Simulation summary

| Compound | Symmetry | Case | Theory | Result | observed |
|---|---|---|---|---|---|
| Ag₄F₂Te | I4/mmm | - | HSE06+BSE | binding energy Eb of the lowest-energy direct exciton 0.392 eV; n_BSE(589 nm) 2.459 | - |
| Al₂HfO₆Pb | Amm2 | - | HSE06+BSE | binding energy Eb of the lowest-energy direct exciton 0.601 eV; lowest optically allowed excitonic transition energy 4.197 eV; photon energy at which the absorption coefficient reaches 10 μm⁻¹ 4.095 eV; R at 589 nm 14.05 %; real part of the complex refractive index at 589 nm 2.199 | - |
| BaHfO₈Sb₂ | C2/m | on the lattice of BaHfAs2O8 | HSE06+BSE | binding energy Eb of the lowest-energy direct exciton 1.190 eV; lowest optically allowed excitonic transition energy 3.170 eV; n_BSE(589 nm) 1.945 | - |
| nitrogen (N) | C2/m | at 1.5 GPa | HSE06+BSE | binding energy Eb of the lowest-energy direct exciton 5.520 eV; lowest optically allowed excitonic transition energy 7.537 eV; n_BSE(589 nm) 1.471 | N2 (solid) at ambient pressure: refractive index = 1.22 (at 488 nm, 60 K) |